First-principles data

non-crystalline InGaZnO4 formed by cooling at 270 kelvin per picosecond, In atom (bonded to 5 O at 2.05 to 2.41 Å), defect-free quenched configuration #8 / r2SCAN with semicore states (remark: such values missed their lab check, which had only other elements; a learned potential made the glass) / quadrupole coupling C_Q of ¹¹⁵In 253 MHz
amorphous In-Ga-Zn oxide (In:Ga:Zn = 4:1:1), In atom (bonded to 6 O; 3.27 Å from the defect) at interstitial H (charge -1; as H on metal; nearest metals In at 1.8 Å, In at 1.9 Å, Zn at 3.1 Å, In at 3.3 Å and Ga at 3.3 Å) / HSE06 on r2SCAN geometries (remark: such values missed their lab check, which had only other elements; a learned potential made the glass; usually not the lowest form at this charge) / quadrupole coupling C_Q of ¹¹⁵In -122 MHz
non-crystalline In–Ga–Zn oxide with [In]:[Ga]:[Zn] = 3:1:2, In atom (bonded to 5 O; 2.53 Å from the defect) at an O vacancy holding one H (charge +1; as H on metal; the missing O was bonded to 3 In and 1 Zn; nearest metals Zn at 1.8 Å, In at 2.1 Å, In at 2.5 Å, In at 2.6 Å and Zn at 3.6 Å) / LAK on r2SCAN geometries (remark: such values missed their lab check, which had only other elements; a learned potential made the glass) / quadrupole coupling C_Q of ¹¹⁵In -160 MHz
amorphous In-Ga-Zn oxide (In:Ga:Zn = 10:1:1), In atom (bonded to 6 O; 2.96 Å from the defect) at interstitial H (charge +1; as a hydroxyl; nearest metals In at 2.6 Å, In at 2.6 Å, In at 3.0 Å, In at 3.1 Å and In at 3.2 Å) / HSE06 on r2SCAN geometries (remark: such values missed their lab check, which had only other elements; a learned potential made the glass; includes a lasting rearrangement of the glass) / quadrupole coupling C_Q of ¹¹⁵In 232 MHz
non-crystalline In–Ga–Zn oxide with [In]:[Ga]:[Zn] = 3:2:1, In atom (bonded to 5 O at 2.00 to 2.58 Å), defect-free quenched configuration #1 / LAK on r2SCAN geometries (remark: such values missed their lab check, which had only other elements; a learned potential made the glass) / quadrupole coupling C_Q of ¹¹⁵In -338 MHz
amorphous In-Ga-O with In:Ga = 1:5, In atom (bonded to 6 O; 2.85 Å from the defect) at interstitial H (charge -1; as a hydroxyl; nearest metals Ga at 2.5 Å, In at 2.5 Å, Ga at 2.5 Å, Ga at 2.8 Å and In at 2.9 Å) / DFT-r2SCAN (remark: such values missed their lab check, which had only other elements; a learned potential made the glass; metals trap two of the electrons, and in HSE06 such forms are almost never as stable as charge +1) / quadrupole coupling C_Q of ¹¹⁵In -205 MHz / field-gradient asymmetry η 0.56
non-crystalline In–Ga–Zn oxide with [In]:[Ga]:[Zn] = 1:3:2, In atom (bonded to 6 O; 3.77 Å from the defect) at an O vacancy holding one H (charge +1; as H on metal; the missing O was bonded to 1 In and 3 Ga; nearest metals Ga at 1.6 Å, Ga at 2.3 Å, In at 2.4 Å, Ga at 2.5 Å and Ga at 3.1 Å) / DFT-r2SCAN (remark: such values missed their lab check, which had only other elements; a learned potential made the glass) / quadrupole coupling C_Q of ¹¹⁵In 152 MHz / field-gradient asymmetry η 0.38
non-crystalline In–Ga–Zn oxide with [In]:[Ga]:[Zn] = 5:1:3, In atom (bonded to 5 O; to 6 O without the defect; 3.76 Å from the defect) at an O vacancy (charge +2; the missing O was bonded to 1 Ga and 2 Zn; nearest metals Zn at 2.4 Å, Ga at 2.5 Å, Zn at 2.7 Å, Zn at 3.0 Å and Zn at 3.4 Å) / DFT-r2SCAN (remark: such values missed their lab check, which had only other elements; a learned potential made the glass; includes a lasting rearrangement of the glass) / quadrupole coupling C_Q of ¹¹⁵In 317 MHz / field-gradient asymmetry η 0.38
amorphous In-Ga oxide (In:Ga = 3:1), In atom (bonded to 6 O at 2.13 to 2.32 Å), defect-free, quenched sample 4 / r2SCAN with semicore states (remark: such values missed their lab check, which had only other elements; a learned potential made the glass; the sign means little, as η is near 1) / quadrupole coupling C_Q of ¹¹⁵In 184 MHz
amorphous In-Ga-Zn oxide (In:Ga:Zn = 2:1:2), In atom (bonded to 6 O; 3.31 Å from the defect) at an O vacancy holding two H (charge 0; as two H on metals; the missing O was bonded to 2 In, 1 Ga and 1 Zn; nearest metals Zn at 1.9 Å, In at 2.2 Å, Ga at 2.3 Å, In at 2.6 Å and Zn at 3.1 Å) / DFT-r2SCAN (remark: such values missed their lab check, which had only other elements; a learned potential made the glass; includes a lasting rearrangement of the glass) / quadrupole coupling C_Q of ¹¹⁵In -139 MHz / field-gradient asymmetry η 0.85
amorphous In-Zn-O with In:Zn = 1:1, In atom (bonded to 5 O; 2.64 Å from the defect) at interstitial H (charge +1; as a hydroxyl; nearest metals In at 2.6 Å, In at 2.6 Å, In at 2.7 Å, In at 2.8 Å and In at 2.8 Å) / LAK on r2SCAN geometries (remark: such values missed their lab check, which had only other elements; a learned potential made the glass; includes a lasting rearrangement of the glass) / quadrupole coupling C_Q of ¹¹⁵In -181 MHz
amorphous In-Ga-Zn oxide (In:Ga:Zn = 5:1:6), In atom (bonded to 6 O; 3.70 Å from the defect) at an O vacancy (charge +2; the missing O was bonded to 2 In and 2 Zn; nearest metals Zn at 1.9 Å, In at 2.2 Å, In at 2.3 Å, Zn at 2.6 Å and Ga at 3.2 Å) / LAK on r2SCAN geometries (remark: such values missed their lab check, which had only other elements; a learned potential made the glass) / quadrupole coupling C_Q of ¹¹⁵In -134 MHz